Computed values

## Y₆In₂N(111) slab in Fm3̄m, film 22.1 angstroms in thickness
vdW-DF2 results
density of electronic states g(E) within roughly 0.2 eV on either side of the Fermi level: 0.919 states/eV per atom

## LuPd₂Si(100) slab in Pnma, film 10.7 angstroms in thickness
PBEsol results
density of electronic states g(E) within roughly 0.2 eV on either side of the Fermi level: 0.529 states/eV per atom

## iridium diboride (IrB₂) in Pmmn, (100)-oriented surface, film 4.7 angstroms in thickness
TM results
density of electronic states g(E) within roughly 0.2 eV on either side of the Fermi level: 0.374 states/eV per atom

## RuPdGa2, (110) film, about 9 Å thick, with In for the outermost Ga
HSE06 results
density of electronic states g(E) within roughly 0.2 eV on either side of the Fermi level: 0.304 states/eV per atom

## CoAu5, (101) film, about 11 Å thick ({331} on the underlying cubic axes), with Ag for the outermost Au
HSE12 results
density of electronic states g(E) within roughly 0.2 eV on either side of the Fermi level: 0.250 states/eV per atom
spin polarization P close to the Fermi level: -8.24 %
maximum spin magnetic moment on a single atom: 2.496 Bohr magnetons

## heazlewoodite-type trinickel diselenide(101̄0) slab, film 5.1 angstroms in thickness
r2SCAN results
density of electronic states g(E) within roughly 0.2 eV on either side of the Fermi level: 0.864 states/eV per atom

## PdAuAg in C2, (100) surface, 6.9 Å film
PBEsol results
density of electronic states g(E) within roughly 0.2 eV on either side of the Fermi level: 0.439 states/eV per atom

## Mg₄NiAu₂(101̄0) slab in R3̄m, film 6.4 angstroms in thickness
rMS-RPBEl results
density of electronic states g(E) within roughly 0.2 eV on either side of the Fermi level: 0.444 states/eV per atom